DFT results

When Ir(CH3C(O)CHC(CH2)O) adsorbed on Si-terminated IrSi(011) (axes b < a < c) is calculated with optB88-vdW//rev-vdW-DF2 (remark: the same calculation in rev-vdW-DF2 missed its lab check), the formation energy (against Ir(s), CH4(g), H2O(g) and H2(g)) is 4.69 eV.
We ran PBEsol on disorder due to antisite defects in Ni2Al3 (P-3m1, no. 164) (LRO parameter 0.75, ordered = 1, random = 0) and found that its root-mean-square displacement of the atoms from their lattice sites is 0.30 Å and its largest principal strain against the perfect crystal at equal volume (in any cell, uncertain by up to 2 points) is 0.5 %.
We ran rev-vdW-DF2 on the reaction Ta(NH2)(HI)I* → Ta(NH2)I* + HI* on N-terminated ε-TaN(10-11) (remark: this method puts whole depositions too far uphill) and found that its reaction energy (each species adsorbed separately) is -0.41 eV.
When H3PO4-mediated Si–O bond hydrolysis in Si(OSiH3)3–OSiH3 (SiO2 cluster model) in water (1 M etchant, +3 explicit H2O, direct reaction, no adduct formed) is calculated with ωB97M-V/SMD//B3LYP-D4 (remark: this method missed its lab check), the Gibbs energy barrier at 25 °C (largest rise from the reactants or any minimum reached first) is 99.3 kJ/mol, the log10 of the Eyring rate per bond in s⁻¹ (25 °C, 1 mol/L of etchant) is -4.6 and the log10 of the second-order Eyring rate constant per bond in L mol⁻¹ s⁻¹ (25 °C, dilute limit) is -4.6.
We ran optB88-vdW//rev-vdW-DF2 on AlI adsorbed on Al/Ir-terminated IrAl(110) (remark: the same calculation in rev-vdW-DF2 missed its lab check on binding energies) and found that its harmonic free energy of adsorption at 10 Pa (200 °C) is -2.07 eV, its harmonic free energy of adsorption at 10 Pa (300 °C) is -1.82 eV and its harmonic free energy of adsorption at 10 Pa (400 °C) is -1.57 eV.
When Mo(c-CCHCHCHCH)* → Mo* + c-CCHCHCHCH* on Mo(111) is calculated with harmonic transition-state theory on optB88-vdW//rev-vdW-DF2 (remark: the same calculation in rev-vdW-DF2 missed its lab check on barriers; the saddle has no imaginary mode on a rigid slab), the log10 of the forward rate constant in s⁻¹ (200 °C) is 5.0, the log10 of the forward rate constant in s⁻¹ (300 °C) is 6.3, the log10 of the forward rate constant in s⁻¹ (400 °C) is 7.3 and the log10 of the backward rate constant in s⁻¹ (300 °C, per site at unit coverages) is 7.9.
We ran rev-vdW-DF2 with HSE06 band edges on P on F's site in rutile MgF2 (P42/mnm) (with the pure elements as reservoirs) (remark: an unsure finite-size correction; not checked against measurements) and found that its formation energy with Fermi level in mid gap is 9.84 eV and its most stable charge with Fermi level in mid gap is 2 e.
When CH3CH2CH3 on Si-terminated tetragonal WSi2(112) is calculated with optB88-vdW//rev-vdW-DF2 (remark: the same calculation in rev-vdW-DF2 missed its lab check), the adsorption energy (negative if bound) is -0.40 eV and the formation energy (against CH4(g) and H2(g)) is 0.94 eV.
We ran B2GP-PLYP-D3(BJ)//ωB97X-D3(BJ) on the gas-phase dissociative electron attachment e⁻ + WO2(OH)(OtBu) → WO2(OtBu)⁻ + OH (remark: not checked against measurements) and found that its thermochemical threshold energy at 0 K is 3.21 eV.
When Nb5Se4 (I4/m, no. 87) (r2SCAN lattice parameters and atomic positions) is calculated with PBEsol, the product ρλ of resistivity and mean free path (constant mean free path, along a) is 26.8 ×10⁻¹⁶ Ω m², the product ρλ of resistivity and mean free path (constant mean free path, along c) is 14.6 ×10⁻¹⁶ Ω m² and the product ρλ of resistivity and mean free path (constant mean free path, from the conductivity's mean over directions) is 21.0 ×10⁻¹⁶ Ω m².
We ran CCSD(T)//PBE0-D3(BJ) on the gas-phase reaction CuCp(C2Me2) → CuCp + butyne (C2Me2: 2-butyne, butyne: 2-butyne) and found that its bond dissociation enthalpy at 298 K is 183.6 kJ/mol.
When an S atom (in O2S; bonded to 2 O, and to Si of the surface) of reacted SO2 (inserted into a surface Si-Si bond) on Si(100)-(2×1), with one Cl on each dimer atom (coverage 0.85 per nm²) is calculated with r2SCAN+rVV10 (remark: other products may be lower), the shortest bond length S-O is 1.48 Å, the longest bond length S-O is 1.65 Å, the bond length S-Si (to the surface) is 2.25 Å and the height above the adsorbate-free surface's top heavy atom is -0.2 Å.
We ran r2SCAN on Al0.75Sc0.25N (wurtzite), Ga content 16.7% of cation sites ((0001) film, +3% biaxial strain, one Al28Sc12Ga8N48 SQS) (remark: not checked against measurements) and found that its longitudinal sound speed along c at open circuit is 8.36 km/s.
When the reaction Ti-O + HF → Ti-F + H-O of one molecule with one Ti-O bond in glassy TiO2 (local geometry of one bond selected for a low transition state: length 1.88 Å, Ti–O–Ti angles involving it 94° and 131°, 6 O nearest neighbours at the attacked Ti, 3 Ti at the leaving O) is calculated with r2SCAN on r2SCAN+rVV10 geometries (remark: not checked against measurements; a learned potential made the glass; the search is unsure in glasses with a metal), the energy of the molecule beside the bond before it reacts (relative to the free gas and the empty glass) is -0.20 eV.
When gaseous TaHCl2 (name: dichlorohydridotantalum) is calculated with ωB97M-V//ωB97X-D3(BJ), the ground-state spin multiplicity is 3.
When Al on Zr's site paired with one Zr vacancy in ZrAl (Cmcm) is calculated with PBEsol + transition-state theory with r2SCAN vibrations (remark: the same calculation in r2SCAN missed its lab check on diffusion in compounds; its lowest form is Al vacancy plus 2 × Al on Zr's site; a lower path may exist), the log10 of the defect's own diffusion coefficient in cm²/s at 300 °C (along b) is -19.3.